DFT results

HSE06 run on KCuO2 (Cmcm), (100) surface, 8.9 Å film finished: theoretical band gap = 2.49 eV
HSE06 run on Co3Ni2Si5 (#123), (1 1 0) surface, 7.9 Å film finished: theoretical band gap = 0.00 eV
r²SCAN+D3(BJ) run on B2NAs (#5), isolated sheet, 2 layers finished: theoretical band gap = 1.83 eV
mTASK run on TiSnS3Se (#6) finished: theoretical band gap = 1.02 eV
LDA run on Ba2PdGa2 (#12), (0 0 1) surface, 10.6 Å film finished: theoretical band gap = 0.00 eV
HSE06 run on K2NaTiOF5 (#107) finished: theoretical band gap = 6.28 eV
HISS run on Mo3W5Cr (#44) finished: theoretical band gap = 0.00 eV
HISS run on CsBH4, (001) film, about 14 Å thick (on the ordered crystal's own axes) finished: theoretical band gap = 7.25 eV
PBEsol run on Cs2Rb2OAt2 (#139), (1 0 0) surface, 14.2 Å film finished: theoretical band gap = 0.80 eV
PBEsol run on Al5In3Sb4As4 (#8) finished: theoretical band gap = 0.16 eV
r²SCAN run on YScCu2 (#123), (1 1 0) surface, 7.0 Å film finished: theoretical band gap = 0.00 eV
HSE06 run on LaYRuCu, (110)-oriented film, about 7 Å thick finished: theoretical band gap = 0.00 eV